DFT results

formula & method & remark & material density [g cm⁻³] \\
\hline
amorphous Mo54B30Ti10W6 & DFT-r2SCAN & a learned potential made the glass & 8.98 \\